[r²SCAN] L12 LaSn3 in Pm-3m, +0.75% uniaxial strain along [001] (remark: without LO-TO splitting): ω_max(Γ) = 141 cm^-1
[MACE-MPA-0+D3(BJ) (machine-learned potential)] Cd₂AsBr in P3m1, No. 156, under biaxial strain of +1% in the (0001) plane, other dimensions fixed (remark: without LO-TO splitting): ω_max(Γ) = 205 cm^-1
[bond-order (force field)] Cd2SeTe in P-4m2, -1.6% biaxial strain in the (001) plane (remark: without LO-TO splitting): ω_max(Γ) = 222 cm^-1
[PW91] InTe, sheet (remark: without LO-TO splitting): ω_max(Γ) = 196 cm^-1